ZnO, As_O, net magnetization 0 μB (q = +3), 1 μB (q = +2); hybrid DFT (HSE06) (remark: it has rearranged away from the named sites; the same atoms are lower as another defect; a lower electronic state was found; one charge is never the lowest (negative U); one vibration describes it poorly; such values missed their lab check); Huang Rhys factor (charge +3, from the geometry of charge +2) 58; effective phonon energy (charge +3, along the +3/+2 configuration coordinate) 29 meV; effective phonon energy (charge +2, along the +3/+2 configuration coordinate) 22 meV
β-Ga2O3 (space group C2/m), interstitial H next to interstitial O, net spin 0 μB at charge +1 and 1 μB at charge 0; DD-r2SCAN (remark: a lower electronic state was found; one charge is never the lowest (negative U); one vibration describes it poorly; such values missed their lab check); Huang Rhys factor (charge +1, from the geometry of charge 0) 75; effective phonon energy (charge +1, along the +1/0 configuration coordinate) 45 meV; effective phonon energy (charge 0, along the +1/0 configuration coordinate) 44 meV
α-quartz SiO2, V_O–Mg_Si pair, M_tot = 0 μ_B at q = 0, M_tot = 1 μ_B at q = -1, metastable state at q = -1; DD-r2SCAN (remark: one vibration describes it poorly; such values missed their lab check); Huang Rhys factor (charge 0, from the geometry of charge -1) 88; effective phonon energy (charge 0, along the 0/-1 configuration coordinate) 33 meV; effective phonon energy (charge -1, along the 0/-1 configuration coordinate) 17 meV; emission width at 0 K (hole capture at charge -1) 0.53 eV